Computed values

r2SCAN predicts that rhombohedral Ta2CoAl3 (R-3m, rhombohedral) has a density of states within about 0.2 eV of the Fermi level of 0.747 states/eV per atom.
optB88-vdW predicts that orthorhombic NbRuIrCo (Pmmm, orthorhombic) (at 4.5 GPa) has a density of states within about 0.2 eV of the Fermi level of 0.871 states/eV per atom and a mean Fermi velocity of 4.104 10⁵ m/s.
rev-vdW-DF2 predicts that orthorhombic ordered Hf0.5Ti0.5C (Pmmn, orthorhombic) has a density of states within about 0.2 eV of the Fermi level of 0.143 states/eV per atom.
LDA gives 1T-tantalum diselenide ([1-100] axis strained by +2%, remaining dimensions unchanged) a density of states within about 0.2 eV of the Fermi level of 0.496 states/eV per atom, a mean Fermi velocity of 5.590 10⁵ m/s, an energy relative to the unstrained cell of 3.637 meV/atom and a uniaxial stress, positive in tension of 2.953 GPa.